nickel monosilicide (No. 62), diffusion of interstitial carbon
functional: r2SCAN+rVV10 on rescaled r2SCAN geometries
remark: not checked against measurements; one hop wasn't confirmed by a DFT saddle, so a barrier may be higher; reaching this path from the most stable site may cost more
activation energy for migration along [100] neglecting zero-point energy: 1.02 eV
migration energy E_m along [100] including r2SCAN ZPE: 0.99 eV